{"compound": "SbGaS₂Te", "space_group": "Cc", "method": "DFT (PBEsol)", "theoretical bandgap [eV]": 1.04}
{"compound": "Sr₂MgCd₃Sb₂Bi₂", "space_group": "Cm", "method": "DFT (r2SCAN)", "mass density [g/cm3]": 6.309, "average distance from each atom to its closest neighbor [Å]": 3.012, "lattice constant a [Å]": 17.92, "unit cell dimension b [Å]": 4.791, "lattice constant c [Å]": 8.288, "angle β between the conventional lattice vectors a and c [°]": 117.5}
{"compound": "AuIn (001)", "space_group": "Cmcm", "system": "10.7 Å thick layer", "method": "hybrid DFT (HSE06)", "workfunction [eV]": 4.34}
{"compound": "FrLuO₂", "space_group": "P6₃/mmc", "system": "neutral missing Lu atom, 32-atom supercell", "method": "DFT (PBEsol)", "remark": "doubtful: the moment doesn't fit the electron count, so bands are partly filled on this k-mesh", "total spin moment ms of the cell [μ_B]": 2.889, "maximum local spin moment [μ_B]": 0.326}
{"compound": "La₂Au₄AgGa₃", "space_group": "C222", "method": "MS0", "electronic DOS in a window of about ±0.4 eV centered on the Fermi energy [states/eV per atom]": 0.545}
{"compound": "Hf₄SSe₃Te₄", "space_group": "Pm", "system": "Hf-site Ta (site 3 of 4), 1 of 8 replaced", "method": "optB88-vdW", "theoretical E_LUMO − E_HOMO [eV]": 0.000}
{"compound": "KNa₄I₅ (100)", "space_group": "Immm", "system": "6.9 Å thick layer", "method": "TASK", "ionization energy [eV]": 5.63}
{"compound": "Ti₈Co₇Ir", "space_group": "I4/mmm", "method": "hybrid DFT (HSE06)", "theoretical bandgap [eV]": 0.00}
{"compound": "BaMg₂Si₂", "space_group": "I4/mmm", "system": "Ba-site K, 1 of 5 replaced", "method": "DFT (r2SCAN)", "lattice constant a [Å]": 4.649, "lattice constant c [Å]": 11.00, "mean dopant–neighbour distance over the 16 closest atoms [Å]": 3.548, "relative change in volume per atom [%]": -0.333}
{"compound": "MgZnTe₂ (110)", "space_group": "I4̄2d", "system": "11.1 Å thick layer", "method": "DFT (PBEsol)", "CBM depth below vacuum [eV]": 3.43}
{"compound": "Sb₂SeTe₂", "system": "neutral Te antisite on the Se site in a sheet, 20 atoms per supercell, pure elements as reference", "method": "PET-OMat-S (machine-learned potential)", "E_form [eV]": 0.15}
{"compound": "ScIrCoIn", "space_group": "F4̄3m", "system": "Sc-site Hf, 1 of 8 replaced", "method": "DFT (r2SCAN)", "remark": "doubtful", "spin polarisation in the vicinity of the Fermi level [%]": -8.28, "total spin moment ms of the cell [μ_B]": 4.617, "maximum local spin moment [μ_B]": 1.184}